Task: estimate the r2SCAN+rVV10 + transition-state theory with a kT/h prefactor result for a Ge dangling bond, two Ge and one Si backbonds, near the SiO₂/Si₀.₂₅Ge₀.₇₅(001) interface with relaxed Si₀.₂₅Ge₀.₇₅ (0.5 Å into the Si0.25Ge0.75 from interface 2, total charge 0, reaction: Ge• + H2O → Ge-OH + H) (remark: one path at one site in one model; the released atom ends up bonded, not free; an end point may not be fully relaxed; more than one step, with one saddle converged; not checked against measurements).
Answer: log10 of the zero-point-corrected forward rate per second (at 125 °C) -7.3 and log10 of the zero-point-corrected forward rate per second (at 400 °C) 1.2

Task: estimate the LC-ωPBE + transition-state theory with a kT/h prefactor result for a carbon dangling bond back-bonded to three silicon atoms near the interface of SiO₂ with the (1-100) face of 4H-SiC (1.2 Å into the 4H-SiC from interface 2, total charge 0, reaction: C• + H2 → C-H + H) (remark: one path at one site in one model; the same calculation in HSE06 missed its lab check).
Answer: log10 of the zero-point-corrected forward rate per second (at 125 °C) 2.6, log10 of the zero-point-corrected forward rate per second (at 400 °C) 7.1, log10 of the zero-point-corrected reverse rate per second (at 125 °C) 3.0 and log10 of the zero-point-corrected reverse rate per second (at 400 °C) 7.3

Q: What does r2SCAN+rVV10 + transition-state theory with a kT/h prefactor give for a Ge dangling bond (backed by three Ge) near the interface of GeO2 on Ge(001) (0.9 Å into the Ge from interface 1, total charge 0, reaction: Ge-H + HCl → Ge-Cl + H2) (remark: one path at one site in one model; not checked against measurements)?
A: The log10 of the zero-point-corrected forward rate per second (at 125 °C) is -7.3, the log10 of the zero-point-corrected forward rate per second (at 400 °C) is 1.2, the log10 of the zero-point-corrected reverse rate per second (at 125 °C) is 0.5 and the log10 of the zero-point-corrected reverse rate per second (at 400 °C) is 5.8.